Calculated properties

* NdOCl(001) (P4/nmm) on a MgSe₂(100) (Pa-3) substrate: r2SCAN+rVV10 ideal work of separation 0.215 J/m2, closest atomic contact across the interface 3.16 Å, interface dipole barrier 0.0157 eV
* CsICl₂(01-12) (R-3m) on a Si(110) (Fd-3m) substrate: r2SCAN+rVV10 ideal work of separation 1.42 J/m2, closest atomic contact across the interface 2.07 Å, interface dipole barrier 1.39 eV
* C2/m TiO(001) on P2/c Lu2WO6(100): r2SCAN+rVV10 (remark: this method failed a lab check: work of separation) ideal work of separation 2.35 J/m2
* Fm-3m Au(111) on Pna21 BeSiN2(010): r2SCAN+rVV10 (remark: this method failed a lab check: work of separation) ideal work of separation 1.24 J/m2
* InSb(111)B (F-43m) on a La₄Ti₃O₁₂(0001) (R-3) substrate, lattice match 2: r2SCAN+rVV10 ideal work of separation 0.809 J/m2, closest atomic contact across the interface 2.11 Å, interface dipole barrier 2.10 eV
* Cu(111) (Fm-3m) on a TaN(100) (Fm-3m) substrate: r2SCAN+rVV10 ideal work of separation 2.21 J/m2, closest atomic contact across the interface 2.58 Å, ΔΦ (Cu relative to TaN) 1.69 eV
* Sn(100) (I4₁/amd) on a CoGe(100) (C2/m) substrate: r2SCAN+rVV10 ideal work of separation 1.85 J/m2, closest atomic contact across the interface 2.53 Å, ΔΦ (Sn relative to CoGe) -0.732 eV
* P63/mmc Nb4AlC3(0001) on Fm-3m Cu(111), fit 2: r2SCAN+rVV10 ideal work of separation 4.16 J/m2, closest atomic contact across the interface 2.54 Å, ΔΦ (Nb₄AlC₃ relative to Cu) -0.318 eV
* TaRu(101) (P4/mmm) on a Hf₂N₂S(0001) (P-3m1) substrate: r2SCAN+rVV10 (remark: this method failed a lab check: work of separation) ideal work of separation 2.99 J/m2
* Cr(110) on an ε-TaN-structured TaN(10−11) substrate: r2SCAN+rVV10 ideal work of separation 3.77 J/m2, W_adh (upper limit 2 × metal surface energy) 3.77 J/m2, θc 78.3 degrees, vertical distance across the interface 1.53 Å
* Pm-3m YbHg(110) on C2/m AlNbO4(110): r2SCAN+rVV10 (remark: this method failed a lab check: work of separation) ideal work of separation 1.65 J/m2
* BeSe(110) (F-43m) on a VFeSb(110) (F-43m) substrate: r2SCAN+rVV10 ideal work of separation 0.866 J/m2, closest atomic contact across the interface 2.26 Å, interface dipole barrier 0.370 eV
* Na₂O(111) (Fm-3m) on a ThO₂(111) (Fm-3m) substrate: r2SCAN+rVV10 ideal work of separation 1.11 J/m2, closest atomic contact across the interface 2.49 Å, interface dipole barrier -2.42 eV
* Sn(100) on a TiC(001) substrate: r2SCAN+rVV10 ideal work of separation 1.56 J/m2, W_adh (upper limit 2 × metal surface energy) 1.19 J/m2, θc 0 degrees, vertical distance across the interface 2.32 Å
* P-3m1 CaMg2As2(0001) on Fm-3m Xe(111): r2SCAN+rVV10 ideal work of separation 0.171 J/m2, closest atomic contact across the interface 3.35 Å, interface dipole barrier 0.872 eV
* Pd₄S(110) (P-42₁c) on a RbF(100) (Fm-3m) substrate: r2SCAN+rVV10 (remark: this method failed a lab check: work of separation) ideal work of separation 0.595 J/m2